Calculated properties

crystal, case, theory, remark, result
"polar orthorhombic (Pca21) HfO2 with Y on 3.12% of the cation sites, Sc on 3.12% of the cation sites and compensating vacancies on 1.56% of the O sites", "stress-free, one quasi-random Hf30YScO63 cell, uniform polarization reversal with the polar and spacer layers swapping roles", DFT (PBEsol), not checked against measurements, "energy of the reversed state relative to the start, with the dopants left in place 17.5 meV per formula unit; spontaneous polarization (half the charge switched along c) 50.8 μC/cm²"
amorphous 5:1:6 indium-gallium-zinc oxide, "In atom (bonded to 6 O; 2.97 Å from the defect) at an O vacancy holding two H (charge +2; as one H on metal and a hydroxyl; the missing O was bonded to 3 In; nearest metals In at 2.0 Å, In at 2.3 Å, In at 2.6 Å, In at 2.9 Å and In at 3.3 Å)", LAK on r2SCAN geometries, "such values missed their lab check, which had only other elements; a learned potential made the glass", quadrupole coupling C_Q of ¹¹⁵In 132 MHz